Calculated properties

With RPBE, we obtain for cluster of 4 Bi atoms on Ir(111) (no chemical reaction with the support) (remark: the same calculation in r2SCAN+rVV10 missed its lab check) a heaped or upright form energy, taken relative to the flat-lying form of 2.63 eV. With r2SCAN+rVV10, we obtain for a 5-atom Bi cluster on bare Ge(100), with buckled dimers (p(2×2)) (unreacted with the surface) (remark: this method missed its lab check) a heaped or upright form energy, taken relative to the flat-lying form of 0.31 eV. Calculations on a 5-atom Mg cluster on monolayer h-BN (unreacted with the surface) with rev-vdW-DF2 (remark: the same calculation in r2SCAN+rVV10 missed its lab check; a larger cell may hold a lower, longer shape) yield a heaped or upright form energy, taken relative to the flat-lying form of -0.36 eV. Calculations on a 5-atom Sn cluster on bare TaC(100) (unreacted with the surface) with r2SCAN+rVV10 (remark: this method missed its lab check; a larger cell may hold a lower, longer shape) yield a heaped or upright form energy, taken relative to the flat-lying form of 0.63 eV. Calculations on Re_3/hydroxylated α-Al$_{2}$O$_{3}$(0001) with 15.3 μ-OH per nm² (no chemical reaction with the support) with rev-vdW-DF2 (remark: the same calculation in r2SCAN+rVV10 missed its lab check; may include a change of the surface itself; the flat form isn't level) yield a heaped or upright form energy, taken relative to the flat-lying form of -1.04 eV. With r2SCAN+rVV10, we obtain for a 5-atom Pd cluster on bare rutile TiO2(110) (unreacted with the surface) (remark: this method missed its lab check; depends on the slab's thickness) a heaped or upright form energy, taken relative to the flat-lying form of -1.06 eV. Calculations on a 3-atom Mn cluster on bare β-Si$_{3}$N$_{4}$(0001) (no chemical reaction with the support) with rev-vdW-DF2 (remark: the same calculation in r2SCAN+rVV10 missed its lab check; an atom lies within the surface; the surface is metastable, as it has a lower form) yield a heaped or upright form energy, taken relative to the flat-lying form of 1.26 eV. With PBEsol, we obtain for a 6-atom Zn cluster on TiN(111), with a full layer of NH in the places of the next N (unreacted with the surface) (remark: the same calculation in r2SCAN+rVV10 missed its lab check; an idealized termination) a heaped or upright form energy, taken relative to the flat-lying form of -0.70 eV. Calculations on the Zn_4 cluster on a 1T-HfS$_{2}$ monolayer (no chemical reaction with the support) with rev-vdW-DF2 (remark: the same calculation in r2SCAN+rVV10 missed its lab check) yield a heaped or upright form energy, taken relative to the flat-lying form of 0.33 eV. Calculations on Pd_5 on clean Si(100)-p(2×2) with buckled dimers (no chemical reaction with the support) with r2SCAN+rVV10 (remark: this method missed its lab check; an atom lies within the surface; rests on an intact structure that is metastable against reacting with the surface; the flat form isn't level) yield a heaped or upright form energy, taken relative to the flat-lying form of 0.26 eV. Calculations on cluster of 5 Mn atoms on Cu(100) (no chemical reaction with the support) with r2SCAN+rVV10 (remark: this method missed its lab check) yield a heaped or upright form energy, taken relative to the flat-lying form of 0.84 eV. Calculations on the GaAs(110)-supported Pd_5 cluster (bare support) (no chemical reaction with the support) with PBEsol (remark: the same calculation in r2SCAN+rVV10 missed its lab check; an atom lies within the surface; a larger cell may hold a lower, longer shape; rests on an intact structure that is metastable against reacting with the surface; the flat form isn't level) yield a heaped or upright form energy, taken relative to the flat-lying form of -0.06 eV. With HSE06+D3(BJ)//r2SCAN+rVV10, we obtain for a supported Re4 cluster on the bare (10$\bar{1}$0) facet of ZnO in the wurtzite (B4) structure (no chemical reaction with the support) (remark: the same calculation in r2SCAN+rVV10 missed its lab check; rests on an intact structure that is metastable against reacting with the surface; the program warned about an electronic state) a heaped or upright form energy, taken relative to the flat-lying form of 1.12 eV. Calculations on a 6-atom Rh cluster on hydroxylated monoclinic HfO2(-111), with 2.3 terminal OH and 2.3 bridging OH per nm² (unreacted with the surface) with HSE06+D3(BJ)//r2SCAN+rVV10 (remark: the same calculation in r2SCAN+rVV10 missed its lab check) yield a heaped or upright form energy, taken relative to the flat-lying form of -1.55 eV. Calculations on a 3-atom Bi cluster on W(110), with half a layer of O in threefold hollows (2×1) (unreacted with the surface) with RPBE (remark: the same calculation in r2SCAN+rVV10 missed its lab check) yield a heaped or upright form energy, taken relative to the flat-lying form of 1.19 eV. Calculations on cluster of 5 Fe atoms on Ta(110) (no chemical reaction with the support) with RPBE (remark: the same calculation in r2SCAN+rVV10 missed its lab check) yield a heaped or upright form energy, taken relative to the flat-lying form of 1.03 eV. With r2SCAN+rVV10, we obtain for Mn_6 on clean W-terminated WC(0001) (no chemical reaction with the support) (remark: this method missed its lab check; a larger cell may hold a lower, longer shape; the heaped form may be barely stable, or a saddle) a heaped or upright form energy, taken relative to the flat-lying form of 1.05 eV. With rev-vdW-DF2, we obtain for a 4-atom Ta cluster on monolayer MoTe2 (unreacted with the surface) (remark: the same calculation in r2SCAN+rVV10 missed its lab check; the flat form isn't level) a heaped or upright form energy, taken relative to the flat-lying form of -0.69 eV. With rev-vdW-DF2, we obtain for a 3-atom Mg cluster on α-cristobalite SiO2(101) with 4.9 single silanols per nm² (unreacted with the surface) (remark: the same calculation in r2SCAN+rVV10 missed its lab check; may include a change of the surface itself) a heaped or upright form energy, taken relative to the flat-lying form of 0.13 eV. With r2SCAN+rVV10, we obtain for a 6-atom In cluster on bare TiC(100) (unreacted with the surface) (remark: this method missed its lab check; a larger cell may hold a lower, longer shape) a heaped or upright form energy, taken relative to the flat-lying form of 0.27 eV. With r2SCAN+rVV10, we obtain for the ZrN(100)-supported Re_6 cluster (bare support) (no chemical reaction with the support) (remark: this method missed its lab check; the program warned about an electronic state; the flat form isn't level) a heaped or upright form energy, taken relative to the flat-lying form of -0.76 eV. Calculations on the RuO$_{2}$(110)-supported Bi_6 cluster (bare support) (no chemical reaction with the support) with PBEsol (remark: the same calculation in r2SCAN+rVV10 missed its lab check; a larger cell may hold a lower, longer shape; the slab's magnetism may be an artefact) yield a heaped or upright form energy, taken relative to the flat-lying form of 0.70 eV. Calculations on the MgO(100)-supported Mg_6 cluster (bare support) (no chemical reaction with the support) with rev-vdW-DF2 (remark: the same calculation in r2SCAN+rVV10 missed its lab check; a larger cell may hold a lower, longer shape) yield a heaped or upright form energy, taken relative to the flat-lying form of 0.15 eV. With r2SCAN+rVV10, we obtain for a cluster of 5 Rh atoms on the bare monoclinic ZrO$_{2}$($\bar{1}$11) surface (no chemical reaction with the support) (remark: this method missed its lab check) a heaped or upright form energy, taken relative to the flat-lying form of -1.08 eV. With rev-vdW-DF2, we obtain for the InP(110)-supported Mn_4 cluster (bare support) (no chemical reaction with the support) (remark: the same calculation in r2SCAN+rVV10 missed its lab check; may include a change of the surface itself; an atom lies within the surface; rests on an intact structure that is metastable against reacting with the surface; its magnetic state differs between methods; the flat form isn't level) a heaped or upright form energy, taken relative to the flat-lying form of -0.34 eV. With HSE06+D3(BJ)//r2SCAN+rVV10, we obtain for tin cluster (n = 4) on a monolayer WS$_{2}$ support (no chemical reaction with the support) (remark: the same calculation in r2SCAN+rVV10 missed its lab check; the flat form isn't level) a heaped or upright form energy, taken relative to the flat-lying form of 0.68 eV. With RPBE, we obtain for cluster of 2 Re atoms on Ag(111) (no chemical reaction with the support) (remark: the same calculation in r2SCAN+rVV10 missed its lab check) a heaped or upright form energy, taken relative to the flat-lying form of 0.65 eV. With RPBE, we obtain for a 4-atom Al cluster on bare CoSi$_{2}$(111), ending in a Si-Co-Si trilayer (no chemical reaction with the support) (remark: the same calculation in r2SCAN+rVV10 missed its lab check; the flat form isn't level) a heaped or upright form energy, taken relative to the flat-lying form of 1.81 eV. With r2SCAN+rVV10, we obtain for the AlN(10$\bar{1}$0)-supported Co_6 cluster (bare support) (no chemical reaction with the support) (remark: this method missed its lab check; a larger cell may hold a lower, longer shape; the flat form isn't level) a heaped or upright form energy, taken relative to the flat-lying form of 0.36 eV. With RPBE, we obtain for a 4-atom Mg cluster on Ru(0001), with a full layer of H in fcc hollows (unreacted with the surface) (remark: the same calculation in r2SCAN+rVV10 missed its lab check) a heaped or upright form energy, taken relative to the flat-lying form of 0.72 eV. With PBEsol, we obtain for Cu_4 on θ-TaN(0001) terminated by 1 ML NH at the next N sites (no chemical reaction with the support) (remark: the same calculation in r2SCAN+rVV10 missed its lab check; rests on an intact structure that is metastable against reacting with the surface; the flat form may be barely stable, or a saddle; an idealized termination) a heaped or upright form energy, taken relative to the flat-lying form of -1.63 eV. With PBEsol, we obtain for cluster of 6 Mn atoms on Ti(0001) (no chemical reaction with the support) (remark: the same calculation in r2SCAN+rVV10 missed its lab check; includes a change of the slab's own moment; the program warned about an electronic state; the slab's magnetism may be an artefact; its magnetic state differs between methods) a heaped or upright form energy, taken relative to the flat-lying form of 0.65 eV.